DFT results

LuCo3CuC [P6/mmm] | PET-OMat-S (machine-learned potential) | mean atomic volume: 11.9 Å³ per atom
Zn2Mg3S4Se [R3m] | DFT-PBEsol | mean atomic volume: 21.8 Å³ per atom